HSE06 predicts that a Na interstitial defect (Na<sub>i</sub>) in MgZn<sub>3</sub>Se<sub>4</sub> in P-43m (ordered compound, μ<sub>i</sub> set to the pure elements) (remark: a lower state may be missing; not checked against measurements) has a midgap formation energy of -0.19 eV, a ground-state defect charge for E<sub>F</sub> − E<sub>V</sub> = E<sub>g</sub>/2 of 1 e and an energy of formation for net charge +1 with the electron chemical potential at the VBM of -1.51 eV.
r2SCAN with HSE06 band edges predicts that K at the Nb position (KNb) in B-Nb<sub>2</sub>O<sub>5</sub> (each chemical potential set to the energy per atom of the pure element) (remark: not converged with the cell's size; not checked against measurements) has a midgap formation energy of 9.95 eV and a ground-state defect charge for E<sub>F</sub> − E<sub>V</sub> = E<sub>g</sub>/2 of -2 e.
r2SCAN with HSE06 band edges predicts that a Pt interstitial defect (Pt<sub>i</sub>) in tetragonal PbTiO<sub>3</sub> (each chemical potential set to the energy per atom of the pure element) (remark: a lower state may be missing; not checked against measurements) has a midgap formation energy of 2.77 eV and a ground-state defect charge for E<sub>F</sub> − E<sub>V</sub> = E<sub>g</sub>/2 of 2 e.
r2SCAN+rVV10 with HSE06 band edges predicts that Au on Zn's site in MgZnSe2 in P-4m2 (an ordered alloy, with the pure elements as reservoirs) (remark: not checked against measurements) has a midgap formation energy of 2.43 eV and a ground-state defect charge for E<sub>F</sub> − E<sub>V</sub> = E<sub>g</sub>/2 of -1 e.
HSE06 gives Be at the Al position (BeAl) in YAG (Y<sub>3</sub>Al<sub>5</sub>O<sub>12</sub>) (24d Wyckoff site, 4-fold oxygen coordination, average distance 1.77 Å, chemical potentials equal to those of the pure elements) (remark: not checked against measurements) a midgap formation energy of 2.27 eV, a ground-state defect charge for E<sub>F</sub> − E<sub>V</sub> = E<sub>g</sub>/2 of -1 e, an energy of formation for net charge +3 with the electron chemical potential at the VBM of 1.50 eV, an energy of formation for net charge +2 with the electron chemical potential at the VBM of 2.10 eV and an energy of formation for net charge -1 with the electron chemical potential at the VBM of 5.41 eV.
HSE06 predicts that Sr on Ba's site in tetragonal BaTiO3 in P4mm (with the pure elements as reservoirs) (remark: the perfect host is probably unstable at 0 K; not checked against measurements) has a midgap formation energy of -0.13 eV, a ground-state defect charge for E<sub>F</sub> − E<sub>V</sub> = E<sub>g</sub>/2 of 0.00 e and an energy of formation for net charge 0 with the electron chemical potential at the VBM of -0.13 eV.
rev-vdW-DF2 with HSE06 band edges gives interstitial Na in Ga7AlAs8 in F-43m (an ordered alloy, with the pure elements as reservoirs) (remark: a lower state may be missing; not checked against measurements) a midgap formation energy of 0.74 eV and a ground-state defect charge for E<sub>F</sub> − E<sub>V</sub> = E<sub>g</sub>/2 of 1 e.
rev-vdW-DF2 with HSE06 band edges predicts that Fe at the Pb position (FePb) in Pb<sub>2</sub>ZrTiO<sub>6</sub> in R3m (Wyckoff 3a site with 9 O neighbours, mean distance 2.77 Å, chemical potentials set to the elemental phases) (remark: a lower state may be missing; not checked against measurements) has a midgap formation energy of 1.22 eV and a ground-state defect charge for E<sub>F</sub> − E<sub>V</sub> = E<sub>g</sub>/2 of 1 e.
HSE06 predicts that Pb at the Mg position (PbMg) in normal spinel MgAl<sub>2</sub>O<sub>4</sub> (each chemical potential set to the energy per atom of the pure element) (remark: not checked against measurements) has a midgap formation energy of 6.83 eV, a ground-state defect charge for E<sub>F</sub> − E<sub>V</sub> = E<sub>g</sub>/2 of 0.00 e, an energy of formation for net charge +2 with the electron chemical potential at the VBM of 0.91 eV, an energy of formation for net charge +1 with the electron chemical potential at the VBM of 3.51 eV and an energy of formation for net charge 0 with the electron chemical potential at the VBM of 6.83 eV.
rev-vdW-DF2 with HSE06 band edges predicts that Pb on Cd's site in zinc-blende CdTe in F-43m (with the pure elements as reservoirs) (remark: not checked against measurements) has a midgap formation energy of 0.96 eV and a ground-state defect charge for E<sub>F</sub> − E<sub>V</sub> = E<sub>g</sub>/2 of 0.00 e.
HSE06 gives I at the P position (IP) in Ga<sub>3</sub>AlP<sub>4</sub> in P-43m (ordered compound, μ<sub>i</sub> set to the pure elements) (remark: not checked against measurements) a midgap formation energy of 2.31 eV, a ground-state defect charge for E<sub>F</sub> − E<sub>V</sub> = E<sub>g</sub>/2 of 2 e, an energy of formation for net charge +2 with the electron chemical potential at the VBM of 0.02 eV, an energy of formation for net charge +1 with the electron chemical potential at the VBM of 1.77 eV and an energy of formation for net charge 0 with the electron chemical potential at the VBM of 3.60 eV.
HSE06 predicts that Nb at the In position (NbIn) in InAlP<sub>2</sub> in P-4m2 (each chemical potential set to the energy per atom of the pure element) (remark: a hybrid suits this metal reservoir poorly; not checked against measurements) has a midgap formation energy of 1.07 eV, a ground-state defect charge for E<sub>F</sub> − E<sub>V</sub> = E<sub>g</sub>/2 of 0.00 e, an energy of formation for net charge +2 with the electron chemical potential at the VBM of 0.08 eV, an energy of formation for net charge +1 with the electron chemical potential at the VBM of 0.20 eV, an energy of formation for net charge 0 with the electron chemical potential at the VBM of 1.07 eV and an energy of formation for net charge -1 with the electron chemical potential at the VBM of 3.23 eV.
r2SCAN with HSE06 band edges predicts that Ni at the B position (NiB) in Al<sub>7</sub>BN<sub>8</sub> in Cm (ordered compound, μ<sub>i</sub> set to the pure elements) (remark: not converged with the cell's size; not checked against measurements) has a midgap formation energy of 1.62 eV and a ground-state defect charge for E<sub>F</sub> − E<sub>V</sub> = E<sub>g</sub>/2 of -1 e.
r2SCAN with HSE06 band edges gives vanadium at the Ga position in GaAl<sub>3</sub>P<sub>4</sub> in P-43m (ordered compound, μ<sub>i</sub> set to the pure elements) (remark: not checked against measurements) a midgap formation energy of 0.76 eV and a ground-state defect charge for E<sub>F</sub> − E<sub>V</sub> = E<sub>g</sub>/2 of 0.00 e.
rev-vdW-DF2 with HSE06 band edges gives vanadium at the Al position in Al<sub>4</sub>Sb<sub>3</sub>As in P-43m (ordered compound, μ<sub>i</sub> set to the pure elements) (remark: not checked against measurements) a midgap formation energy of 1.73 eV and a ground-state defect charge for E<sub>F</sub> − E<sub>V</sub> = E<sub>g</sub>/2 of 0.00 e.